DFT results

Within DFT (r2SCAN), the indium gallium aluminum antimonide In2GaAlSb4 [#160] (remark: doubtful: the gap is so narrow that the bands may be crossed or inverted) is found to have a calculated min. direct gap of 0.096 eV.